First-principles data

Task: estimate the GGA-PBEsol result for a Zr$_{3}$V$_{3}$C(100) slab (Fd$\bar{3}$m, #227).
Answer: vacuum work function 3.7 eV